First-principles data

With r²SCAN ΔSCF on r²SCAN+rVV10 geometries, we obtain for a surface Ti atom (bonded to H and 5 O; 1.0 Å below the adsorbate-free surface's top heavy atom) beside the adsorbed product of the step H2 → H* + H* (H2 dissociates at a bond to H) on pristine (110) facet of rutile-type TiO2 (areal coverage of 0.87 per square nanometer) (remark: the product may have lower forms; less sure, as electrons probably drifted into a level that the hole pulls down; less sure for a transition metal in a compound) a Ti 2p3/2 BE shift from the substrate signal of -0.25 eV and a final-state contribution to the Ti 2p3/2 core-level shift relative to the substrate peak of 0.17 eV.
With RPBE ΔSCF on r²SCAN+rVV10 geometries, we obtain for a surface Ti atom (bonded to 5 N, and to 2 C of the adsorbate; 0.3 Å above the adsorbate-free surface's top heavy atom) beside intact adsorbed RuCpEt(CO)2 on bare TiN(100) (coverage 0.86 per nm²) (remark: its lab check passed, but had no case like this) a Ti 2p3/2 BE shift from the substrate signal of 0.14 eV.